Computed values

Calculations on tris(dimethylamino)silane adsorbed on a full inhibitor layer of (dimethylamino)trimethylsilane (bound by SiMe3(NMe2) + H* → SiC3H9* + C2H7N; 2.8 per nm²) on amorphous SiO2 surface with an OH density of 4.1 nm⁻² (1.45 nm² cell) with transition-state theory on optB88-vdW//r²SCAN+rVV10 (remark: not checked against measurements; one patch of a glass that a learned potential made; the slab has a lower form; with estimated vibrations) yield a log10(k_des/s⁻¹) for molecular desorption at 150 °C of 9.5, a log10(k_des/s⁻¹) for molecular desorption at 250 °C of 11.2 and a log10(k_des/s⁻¹) for molecular desorption at 350 °C of 12.3.

Calculations on the gas-phase ion-pair formation e⁻ + TiCl(OMe)2 → Ti(OMe)2⁺ + Cl⁻ + e⁻ with CCSD(T)//ωB97X-D3(BJ) (remark: not checked against measurements) yield a 0 K thermochemical limit for the reaction of 7.85 eV.

With PBEsol on r²SCAN+rVV10 geometries, we obtain for H_i• bound to lattice nitrogen at the (10-10) 180° domain boundary of wurtzite AlN (the zigzag inversion boundary IDB*, charge +1, one defect per 93 Å² of wall, wall moving held flat) (remark: not checked against measurements; the defect partly reverses its neighbours; uncorrected for its images' field, which can attract the wall) a ΔE‡ of the domain-wall step through the defect, easier direction of 2.252 eV, an E_b (wall step through the defect, harder direction) of 2.959 eV, an overall migration barrier of the domain wall past the defect in the easier direction of 3.449 eV and a highest overall energy barrier for domain-wall motion past the defect in the harder direction of 3.469 eV.

Calculations on chromium at an interstitial site in zinc blende BP (neutral) with r²SCAN + T-matrix and Boltzmann transport (remark: this method missed its lab check) yield a κ_L at room temperature with 1 × 10¹⁷ defects/cm³ of 471 W/(m K), a 300 K lattice thermal conductivity at a defect density of 1E18 cm-3 of 456 W/(m K), a κ_ph (T = 300 K, n_def = 1 × 10¹⁹ cm⁻³) of 361 W/(m K), a lattice heat conductivity for 1 × 10²⁰ defects per cubic centimetre at room temperature of 174 W/(m K) and a κ_L at room temperature with 1 × 10²¹ defects/cm³ of 61.4 W/(m K).

Calculations on Si–O scission by HF(aq) in the Si(OH)3-OAs(OH)2 cluster representing As-doped oxide (3 further explicit waters, etchant at 1 mol/L, associative path) with r²SCAN-D4/SMD//B3LYP-D4 (remark: this method missed its lab check) yield a relative Gibbs energy of the pre-reactive complex (25 °C, separated reactants as zero) of 8.7 kJ mol⁻¹, a ΔG‡(TS1) vs. separated reactants (Si–F formation, 25 °C) of 40.7 kJ mol⁻¹, a ΔG_IM relative to the sum of the isolated reactants (adduct intermediate, T = 25 °C) of 23.9 kJ mol⁻¹, a G(TS2) − G(separated reactants) for Si–O bond breaking with H transfer at 25 °C of 29.0 kJ mol⁻¹ and a ΔG of the product complex vs. separated reactants (25 °C) of -10.7 kJ mol⁻¹.

Calculations on the second intermediate in the aqueous cleavage of the Ge-O bond of Ge(OH)3-OSiH3 (a cluster model of SiGe's oxide) by H2SO4 (3 further explicit waters, etchant at 1 mol/L, its parts already together, associative path; at this point: adduct) with B3LYP-D4/C-PCM yield a Ge–O_LG distance (LG: leaving group) of 1.996 Å.

Calculations on a vacancy of Ga next to interstitial F in wurtzite GaN (space group P63mc) (charge +1, spin 3/2, about C3v symmetry, nucleus: N with 3 Ga at 1.92 to 1.93 Å, with the most spin, mean of 3 alike) with DD-PBE0 on HSE06 geometries (remark: a state with opposed spins is lower; the ground state is unsure) yield an isotropic ¹⁴N hfcc of 10.9 MHz, an axial part b of the ¹⁴N hyperfine interaction (A∥ = a_iso + 2b) of 13.2 MHz, a ¹⁴N NQCC of 4.27 MHz and a N↑ − N↓ in the atom's Voronoi cell of 0.856 electrons.

Calculations on the aqueous equilibrium [Sc(HO2)(H2O)5]²⁺ ⇌ [Sc(HO2)(OH)(H2O)4]⁺ + H⁺ (ligand, in any protonation state: peroxide) with ωB97M-V/SMD//B3LYP-D4 with 12 explicit outer waters plus a DLPNO-CCSD(T) correction found without them (remark: the same calculation in ωB97M-V/SMD missed its lab check; the method's mean absolute error on like measurements is 1.9 log units) yield a pK_a at 25 °C of 2.9.